* Be$_4$SeTe$_3$ (#115): PET-OMAD-S (machine-learned potential) formation energy per atom -0.44 eV per atom